Simulation summary

Within PET-MAD-S 1.6 (machine-learned potential), Y3Lu3Al2N (space group Fmm2) is found to have a polycrystalline shear modulus in the Voigt-Reuss-Hill approximation of 40.47 GPa, a VRH-averaged elastic modulus E of 101.3 GPa, a Hill-averaged Poisson ratio of 0.251, a longitudinal wave velocity of the polycrystalline aggregate of 4.241 km s⁻¹, an isotropic aggregate V_S of 2.444 km s⁻¹ and a θ_D from elastic constants of 282.4 K. Within DFT-HSE06, ordered TiIn0.8Ga0.2 (space group P4/mmm) (remark: doubtful: it includes the strain energy of another functional's geometry) is found to have an E_f of -0.3 eV atom⁻¹. MnPt2Cd (space group P4/mmm) was studied in DFT (LDA), where its electronic density of states near the Fermi level (within about 0.4 eV) equals 0.684 states/eV per atom and its maximum local spin moment equals 3.282 μB. Ag2SrO2 (space group P-3m1) (at the lattice parameters of Na2SrO2) was studied in DFT-PBEsol, where its average distance from each atom to its closest neighbor equals 2.411 Å and its ⟨d⟩ from the Ag site to its 7 NNs equals 2.551 Å.